First-principles data

crystal  space group  case  measured  theory  result
rhombohedral Pb₂TeBr₂  No. 166  -  -  rev-vdW-DF2  magnetic moment 0.00 μB per atom
tetragonal Ru₂LuSi₂  No. 139  -  -  r2SCAN  shear modulus 84 GPa; Young's modulus 217 GPa
MnNBr  Pmmn  -  -  r2SCAN+rVV10  volume 16.6 Å³ per atom
tetragonal tripotassium nitride  No. 123  -  -  r2SCAN+rVV10  magnetic moment 0.00 μB per atom
LuPdAl  P-62m  -  -  PBE  calculated band gap 0.00 eV
BaSrFe2O4  I-42m  -  -  r2SCAN+U+rVV10  density 5.64 g/cm³; energy above competing phases 71 meV/atom
tetragonal TaTlO₄  No. 109  -  -  r2SCAN+rVV10  formation energy -2.13 eV per atom
orthorhombic AlFrHBr₃  No. 62  -  -  HSE06+D3  calculated band gap 6.31 eV
orthorhombic CoRbO₂  No. 63  -  -  HSE06  calculated band gap 3.94 eV
cubic MnBa₃O₄  No. 225  -  -  r2SCAN  density 5.79 g/cm³; energy above competing phases 367 meV/atom; cohesive energy 4.81 eV/atom
paraelectric antimony sulphoiodide  -  -  optical gap 1.95 eV (paraelectric, 300 K, optical absorption edge)  HSE06  calculated band gap 2.26 eV
tetragonal MnSrAsF  No. 129  double counting: following, kelvin: 600  -  PBEsol+DMFT at 600 K, paramagnetic  paramagnet's gap by DMFT 1.2 eV; paramagnet's largest lasting local moment along one axis by DMFT 4.6 μB; largest instantaneous local moment along one axis by DMFT 4.60 μB
LuNi2Si2  I4/mmm  -  -  r2SCAN  magnetic moment 0.00 μB per atom
orthorhombic disodium metasilicate  No. 36  -  -  HSE06  calculated least direct gap 6.06 eV
rhombohedral W₂Ta₂EuC₅  No. 166  -  -  r2SCAN  magnetic moment 0.65 μB per atom
orthorhombic beryllium carbonate  No. 28  -  -  r2SCAN0  calculated band gap 9.22 eV
LiBiSe2  P-3m1  -  -  a learned potential, on a structure that the potential relaxed and DFT didn't  volume by a learned potential, on a structure that it relaxed and DFT didn't 23.58 Å³ per atom; formation energy by a learned potential, on a structure that it relaxed and DFT didn't -0.720 eV per atom; energy above rivals by a learned potential, on a structure that it relaxed and DFT didn't 29 meV per atom
orthorhombic GaPtY  No. 62  -  -  PBE  volume 19.8 Å³ per atom
orthorhombic V₃PN  No. 63  -  -  PBE  volume 11.1 Å³ per atom
cubic CoCaH₃  No. 221  transition: Néel  -  r2SCAN linear response, Monte Carlo  Néel temperature by linear response 470 K
rhombohedral Ni₂TeBr₂  No. 160  -  -  r2SCAN  largest atomic moment 1.22 μB; magnetisation 0.00 T
orthorhombic barium copper tin sulfide  No. 40  -  -  r2SCAN  volume 23.4 Å³ per atom
monoclinic ordered CsBa₀.₅Sr₀.₅I₃  No. 14  -  -  r2SCAN+rVV10  formation energy -1.91 eV per atom
orthorhombic Tc₂LaKO₆  No. 51  -  -  r2SCAN  formation energy -2.32 eV per atom
Cr5MnAs2  P-4m2  -  -  PBE  formation energy -0.04 eV per atom
orthorhombic In₄Pt₂La₅  No. 55  -  -  r2SCAN  largest atomic moment 0.11 μB; magnetisation 0.01 T; size of the spin polarisation at Fermi level 6 %; lead of parallel spins over the best other order 4 meV per magnetic atom
monoclinic Hg₃Tl₂S₄  No. 5  -  -  r2SCAN+rVV10  density 8.07 g/cm³; energy above competing phases 31 meV/atom; cohesive energy 2.42 eV/atom
monoclinic MgNa₃AsS  No. 11  -  -  r2SCAN+rVV10  magnetic moment 0.00 μB per atom
tetragonal MnNiRb₂Cl₆  No. 123  -  -  r2SCAN+U+rVV10, quasi-harmonic to first order  mean linear thermal expansion at 300 K by r2SCAN+U 22.9 10⁻⁶/K; mean Grüneisen parameter at 300 K by r2SCAN+U 1.72
Ac4Cu3IrO12  P2/m  -  -  r2SCAN  density 9.67 g/cm³; energy above competing phases 5 meV/atom; cohesive energy 5.63 eV/atom; states at Fermi level 0.26 per eV per atom
tetragonal VSiO₄  No. 109  -  -  r2SCAN+U  formation energy -2.70 eV per atom
tetragonal CsF₄  No. 122  -  -  r2SCAN  calculated least direct gap 2.59 eV